First-principles data

ZrCoGe in P63/mmc was studied in HSE, where its computed bandgap energy equals 0.00 eV. Sr3C in Cmme (using the Ba3C cell parameters) was studied in HSE, where its computed bandgap energy equals 0.00 eV. VS2 (vanadium disulfide) in P63/mmc (using the NbS2 cell parameters) was studied in mBEEF, where its computed bandgap energy equals 0.00 eV. Mg2AlSbN4 in Pmn21 (+1.5% axial strain in the [001] direction) was studied in HSE, where its computed bandgap energy equals 3.07 eV. GaAl3B2N6 in P3m1 (at p = 10 GPa) was studied in r²SCAN, where its computed bandgap energy equals 4.33 eV. K2BaIrO5 in Immm (at p = 8 GPa) was studied in r²SCAN, where its computed bandgap energy equals 0.00 eV. Within CAM-B3LYP, MgK2SiSe4 in I-42m is found to have a computed bandgap energy of 4.69 eV. Ba4CuAuSb2 in P4/mmm (on the lattice of Ba4CuAuAs2) was studied in HSE, where its computed bandgap energy equals 0.59 eV. Within DFT-LDA, AgCuHgGeSe4 in Ama2 is found to have a computed bandgap energy of 0.00 eV. VAu4 in C2/m ((100) biaxial strain, ε = +1%) was studied in r²SCAN, where its computed bandgap energy equals 0.00 eV. BaNiO3 (barium nickelate) in P63mc ((10-10) biaxial strain, ε = -1%) was studied in DD-PBE0, where its computed bandgap energy equals 2.86 eV. Ti2Ru3Ni2Al3 in P4mm was studied in PBEsol+SOC, where its computed bandgap energy equals 0.00 eV. In4NP2As in Pmm2 was studied in r²SCAN, where its computed bandgap energy equals 0.00 eV. Within r²SCANh, SeS2 (selenium disulfide) in R-3m is found to have a computed bandgap energy of 1.17 eV. Ni3C2 in P4/mbm (at p = 6 GPa) was studied in mBEEF, where its computed bandgap energy equals 0.00 eV. A sheet of SnInBiTe4 was studied in revTPSS, where its computed bandgap energy equals 0.34 eV. Within HSE, K3Mg2F7 in I4/mmm ((001) plane strained biaxially by -3%, remaining dimensions unchanged) is found to have a computed bandgap energy of 9.48 eV. Ca3HfZrO7 in I4mm (using the Ca3HfTiO7 cell parameters) was studied in r²SCAN, where its computed bandgap energy equals 3.87 eV. Within HSE, Cu2ZnSnSe4 in I-42m is found to have a computed bandgap energy of 0.63 eV. Measurements on Cu2ZnSnSe4 (kesterite) find a band gap of 1.0 eV (direct). Within HSE, VGe2 in P6222 is found to have a computed bandgap energy of 0.00 eV. CsSnBiBr6 in P-31m was studied in r²SCANh, where its computed bandgap energy equals 0.56 eV. vacancy-ordered double perovskite cesium hafnium bromide in Fm-3m (using the Cs2PoBr6 cell parameters) was studied in PBEsol+D3(BJ)-ATM+SOC, where its computed bandgap energy equals 3.00 eV. Within GGA-PBEsol, V3WCN2 in Imm2 is found to have a computed bandgap energy of 0.00 eV. Within PBEsol+DMFT, TiPt2Al in P4/mmm ((001) biaxial strain, ε = -1%) is found to have a computed bandgap energy of 0.00 eV.